Calculations on MgCu4Sn-type MgYNi$_4$ (under uniaxial strain of -2% in the [110] direction) with DFT (PBEsol) yield an electronic density of states near the Fermi level (within about 0.2 eV) of 0.848 states/eV per atom, a strain energy per atom of 3.133 meV/atom and a σ (uniaxial, tension positive) of -3.650 GPa.
With r²SCAN+SOC, we obtain for Ba4Fe in Pm-3m an electronic density of states near the Fermi level (within about 0.2 eV) of 0.725 states/eV per atom, a largest local magnetic moment (spin contribution) of 2.920 μB and a maximum absolute local orbital moment of 0.033 μB.
With DFT (PBEsol), we obtain for AgCuSe$_2$ in P2$_1$/c an electronic density of states near the Fermi level (within about 0.2 eV) of 0.353 states/eV per atom.
With DFT (PBEsol), we obtain for FeCo$_2$Ni in I4/mmm (same cell size and shape as FePt$_2$Ni) an electronic density of states near the Fermi level (within about 0.2 eV) of 1.280 states/eV per atom, a ⟨v$_F$⟩ of 2.665 10⁵ m/s, a DOS spin polarization near E$_F$ of -74.17 %, a largest local magnetic moment (spin contribution) of 2.825 μB, an E$_{MAE}$ (easy axis > 0) of 0.013 meV/atom and an E$_{MCA}$/V (easy axis positive) of 0.156 MJ/m³.
Calculations on Zr$_6$CrAs$_2$ in P$\bar{6}$2m (at a pressure of 20 GPa) with DFT (PBEsol) yield an electronic density of states near the Fermi level (within about 0.2 eV) of 0.649 states/eV per atom.
With DFT (PBEsol), we obtain for Ru$_4$Rh$_3$Co in Pm an electronic density of states near the Fermi level (within about 0.2 eV) of 1.112 states/eV per atom, a DOS spin polarization near E$_F$ of 5.82 % and a largest local magnetic moment (spin contribution) of 1.387 μB.
Calculations on Ta3Al in P4/mmm (on the lattice of V3Al) with DFT (r2SCAN) yield an electronic density of states near the Fermi level (within about 0.2 eV) of 0.447 states/eV per atom, a ⟨v$_F$⟩ of 5.338 10⁵ m/s, an isotropic shear modulus μ (Hill approximation) of 132.6 GPa, a Hill Young's modulus E$_H$ of 359.1 GPa, an elastic stiffness coefficient c$_{11}$ of 557.2 GPa and an elastic stiffness coefficient c$_{12}$ of 372.3 GPa.
Calculations on tantalum disilicide in C2/m (under uniaxial strain of -1% in the [001] direction) with DFT (LDA) yield an electronic density of states near the Fermi level (within about 0.2 eV) of 0.571 states/eV per atom.
With DFT (r2SCAN), we obtain for Ti$_5$C$_4$O in R$\bar{3}$m an electronic density of states near the Fermi level (within about 0.2 eV) of 0.397 states/eV per atom, an isotropic shear modulus μ (Hill approximation) of 172.8 GPa, a Hill Young's modulus E$_H$ of 420.6 GPa, an elastic stiffness coefficient c$_{11}$ of 499.6 GPa, an elastic stiffness coefficient c$_{12}$ of 119.8 GPa and an elastic stiffness coefficient c$_{13}$ of 131.8 GPa.
With DFT (r2SCAN), we obtain for MgSc$_3$O in Cmmm an electronic density of states near the Fermi level (within about 0.2 eV) of 0.570 states/eV per atom and an E − E(Pm$\bar{3}$m) of 18.63 meV/atom.
With WC+SOC, we obtain for K$_2$MoF$_6$ in P$\bar{3}$m1 an electronic density of states near the Fermi level (within about 0.2 eV) of 0.818 states/eV per atom and a largest local magnetic moment (spin contribution) of 1.204 μB.
With hybrid DFT (HSE06), we obtain for Ca$_3$PdGa$_3$Ge$_2$ in P$\bar{6}$2m an electronic density of states near the Fermi level (within about 0.2 eV) of 0.242 states/eV per atom.
Calculations on Sr$_4$Rh$_2$Au$_2$CN in I4/mmm with DFT (r2SCAN) yield an electronic density of states near the Fermi level (within about 0.2 eV) of 0.301 states/eV per atom, an isotropic shear modulus μ (Hill approximation) of 35.05 GPa, a Hill Young's modulus E$_H$ of 90.25 GPa, an elastic stiffness coefficient c$_{11}$ of 96.90 GPa, an elastic stiffness coefficient c$_{12}$ of 45.68 GPa and an elastic stiffness coefficient c$_{13}$ of 30.45 GPa.
Calculations on a 2D form of TaSSe (uniaxial Δa/a$_0$ = +3%, with a the shortest lattice vector) with DFT (r2SCAN) yield an electronic density of states near the Fermi level (within about 0.2 eV) of 0.798 states/eV per atom, a strain energy per atom of 8.960 meV/atom and a uniaxial stress as force per unit width (positive for tension) of 2.818 N/m.
Calculations on W2ZrS2Se4 in P3m1 with HSE06+D3(BJ) yield an electronic density of states near the Fermi level (within about 0.2 eV) of 0.074 states/eV per atom.
Calculations on Si2SnGe in C2/m with MS1 (remark: doubtful: a label or description may not fit the structure that was computed) yield an electronic density of states near the Fermi level (within about 0.2 eV) of 0.461 states/eV per atom.
Calculations on Rb$_3$ReH$_6$ in Fm$\bar{3}$m with AM05 yield an electronic density of states near the Fermi level (within about 0.2 eV) of 0.650 states/eV per atom, a DOS spin polarization near E$_F$ of -100 % and a largest local magnetic moment (spin contribution) of 1.278 μB.
Calculations on a 2D form of americium(III) oxybromide (+2.25% in-plane biaxial strain) with DFT (r2SCAN) (remark: doubtful) yield an electronic density of states near the Fermi level (within about 0.2 eV) of 0.451 states/eV per atom and a DOS spin polarization near E$_F$ of 100 %.
Calculations on Ca$_4$Se$_3$ in R$\bar{3}$m ((11$\bar{2}$0) biaxial strain, ε$_∥$ = +1.5%, ε$_⊥$ = 0) with DFT (PBEsol) yield an electronic density of states near the Fermi level (within about 0.2 eV) of 0.227 states/eV per atom, a strain energy per atom of 3.585 meV/atom and a direction-averaged in-plane stress σ$_{ip}$ (positive for tension) of 1.370 GPa.
Calculations on Ti$_3$Pd$_4$ in I4/mmm with vdW-DF-cx yield an electronic density of states near the Fermi level (within about 0.2 eV) of 0.957 states/eV per atom.
Calculations on Ta$_6$Mo in I4/mmm ((110) biaxial strain, ε$_∥$ = -4.5%, ε$_⊥$ = 0) with DFT (r2SCAN) yield an electronic density of states near the Fermi level (within about 0.2 eV) of 1.018 states/eV per atom, a strain energy per atom of 114.4 meV/atom and a direction-averaged in-plane stress σ$_{ip}$ (positive for tension) of -25.51 GPa.
With DFT (r2SCAN), we obtain for Ni$_3$Si$_4$ in C2/m (under biaxial strain of +1.2% in the (010) plane) (remark: doubtful: the k-mesh, or the interpolation on it, may be too coarse) an electronic density of states near the Fermi level (within about 0.2 eV) of 0.311 states/eV per atom.
With MN15-L, we obtain for VCr$_7$ in I4/mmm an electronic density of states near the Fermi level (within about 0.2 eV) of 0.537 states/eV per atom.
Calculations on lutetium polonide in Fm$\bar{3}$m with hybrid DFT (HSE06) yield an electronic density of states near the Fermi level (within about 0.2 eV) of 0.548 states/eV per atom and a ⟨v$_F$⟩ of 8.957 10⁵ m/s.